DFT results

compound, symmetry, case, theory, remark, result
Nb2C, -, "(10-10)-oriented slab, about 8 Å thick, with W for the outermost Nb", GGA-PBEsol, -, electronic density of states near the Fermi level (within about 0.2 eV) 0.749 states/eV per atom
MoWS3Se, P3m1, "neutral W antisite on the Mo site (next to 6 S), 36-atom cell, from the pure elements", vdW-DF-cx, doubtful: it includes the strain energy of another functional's geometry, formation energy E_f 0.24 eV
VWGe2Si2, P4/mmm, "(110) surface, 9.1 Å film", PET-OMAD-S (machine-learned potential), -, specific surface energy 1.96 J/m^2
HfNi2Si2(1 0 0), I4/mmm, 7.5 Å film, SevenNet-l3i5 (machine-learned potential), -, specific surface energy 1.68 J/m^2
PdAu4Cu3Sn4, C2/m, "neutral Pd antisite on the Cu site (site 1 of 3), 36-atom cell, from the pure elements", MACE-MPA-0 (machine-learned potential), -, formation energy E_f -0.68 eV
La2Ni2Ga3Al(1 0 0), Cmmm, 4.2 Å film, GGA-PBE, -, nearest-neighbor distance averaged over all atoms 2.528 angstrom; distance between the top and bottom atomic planes of the slab 3.502 angstrom; minimum interatomic distance 2.362 angstrom
ZrSnS2Se2, -, two-dimensional structure, r2SCAN meta-GGA, -, ionization energy 6.26 eV
Fe6CoPtPd2Ni2, Cm, -, GGA-PBEsol, -, density 10.54 g/cm3; nearest-neighbor distance averaged over all atoms 2.512 angstrom; cell parameter a 7.336 angstrom; b 7.253 angstrom; lattice parameter c 5.744 angstrom; β (conventional cell) 108.6 deg
TiTaC2, R-3m, "S-on-C substitution, 7.14% S", GGA-PBEsol, -, cell parameter a 3.128 angstrom; lattice parameter c 15.29 angstrom; average bond length at the dopant site (6 nearest neighbors) 2.380 angstrom; lattice volume change on a per-atom basis 3.169 %
Th2SbN2, I4/mmm, under -2% of biaxial strain in the (001) plane, GGA-PBEsol, -, electronic density of states near the Fermi level (within about 0.4 eV) 0.243 states/eV per atom
Ti2N2O(0 1 0), Cmc21, 9.0 Å film, GGA-PBEsol, -, electron affinity (EA) 2.65 eV
ThPd(0 0 1), Pnma, 8.7 Å film, r2SCAN meta-GGA, -, nearest-neighbor distance averaged over all atoms 2.886 angstrom; distance between the top and bottom atomic planes of the slab 7.273 angstrom; minimum interatomic distance 2.846 angstrom